When Co<sub>4</sub>Ge<sub>2</sub>Y (space group P4<sub>2</sub>/mnm, tetragonal) is calculated with r2SCAN meta-GGA, the nearest neighbours (Co–Ge) is 2.40 Å and the nearest neighbours (Y–Ge) is 2.87 Å. When Fe<sub>4</sub>K<sub>7</sub>Te<sub>8</sub> (space group Cc, monoclinic) is calculated with r2SCAN+rVV10, the nearest neighbours (Fe–Te) is 2.49 Å, the nearest neighbours (Fe–Fe) is 2.57 Å and the nearest neighbours (K–Te) is 3.41 Å. When AgCRhY<sub>2</sub> (space group P4/mmm, tetragonal) is calculated with r2SCAN meta-GGA, the nearest neighbours (Rh–C) is 1.93 Å, the nearest neighbours (Y–C) is 2.50 Å and the nearest neighbours (Y–Ag) is 3.16 Å. When As<sub>4</sub>Pt<sub>4</sub>Ti<sub>3</sub> (space group I-42m, tetragonal) is calculated with r2SCAN meta-GGA, the nearest neighbours (Ti–Pt) is 2.52 Å and the nearest neighbours (Pt–As) is 2.53 Å. We ran r2SCAN+rVV10 on CaI<sub>8</sub>Na<sub>6</sub> (space group Fm-3m, cubic) and found that its nearest neighbours (Ca–I) is 3.14 Å and its nearest neighbours (Na–I) is 3.19 Å. When CuGaNi (space group Cm, monoclinic) is calculated with r2SCAN meta-GGA, the nearest neighbours (Ni–Ga) is 2.41 Å, the nearest neighbours (Cu–Ga) is 2.44 Å and the nearest neighbours (Cu–Cu) is 2.47 Å. When Al<sub>8</sub>MgNi<sub>4</sub> (space group I4/mmm, tetragonal) is calculated with r2SCAN meta-GGA, the nearest neighbours (Ni–Al) is 2.47 Å and the nearest neighbours (Mg–Al) is 2.87 Å. When In<sub>3</sub>Mg<sub>2</sub>Pd<sub>3</sub> (space group P6<sub>3</sub>/mcm, hexagonal) is calculated with r2SCAN meta-GGA, the nearest neighbours (Pd–In) is 2.70 Å and the nearest neighbours (Mg–Pd) is 2.77 Å.